First-principles data

At the DFT (r2SCAN) level, rhombohedral In2Al3Sb2As3 in R3m, No. 160 shows a heat of formation of -0.36 eV atom⁻¹.

At the DFT-PBE level, trigonal NaVS2 in P-3m1, No. 164 shows a heat of formation of -1.03 eV atom⁻¹.

At the WC level, trigonal Li2AgHF2 in P-3m1, No. 164 shows a heat of formation of -1.50 eV atom⁻¹.

According to DFT-PBE, V2TaNbO8 in C222 has a heat of formation of -2.55 eV atom⁻¹.

According to DFT (LDA), In4AlP5 in R3m has a heat of formation of -0.27 eV atom⁻¹.

According to SCAN, cubic PbTaO3 in Pm-3m, No. 221 has a heat of formation of -2.24 eV atom⁻¹.

At the rSCAN level, trigonal Au3Bi2 in P-3m1, No. 164 (remark: doubtful: it includes the strain energy of another functional's geometry) shows a heat of formation of 0.08 eV atom⁻¹.

According to AM05, tetragonal Zr2Ta3N5 in I4/mmm, No. 139 (remark: doubtful: it includes the strain energy of another functional's geometry) has a heat of formation of -1.54 eV atom⁻¹.

According to DFT-PBEsol, cubic PtCuIn in F-43m, No. 216 has a heat of formation of -0.09 eV atom⁻¹.

At the DFT-PBE level, SbBa3 in Fm-3m shows a heat of formation of -0.30 eV atom⁻¹.

According to DFT-PBEsol, monoclinic Zr6CN5 in P2/m, No. 10 has a heat of formation of -1.82 eV atom⁻¹.

According to DFT-PBE, tetragonal W5Ge3 in I4/mcm, No. 140 (remark: doubtful: it includes the strain energy of another functional's geometry) has a heat of formation of 0.24 eV atom⁻¹.